Simulation summary

* La4HF3Cl8 [Imm2]: HSE06+D3 energy of mixing from LaHCl2 and LaFCl2 in the P63/mmc structure 2.425 meV/atom